Calculations on PdPtGe2 (space group #31) with SevenNet-0 (machine-learned potential) yield a cell volume per atom of 16.7 A^3/atom.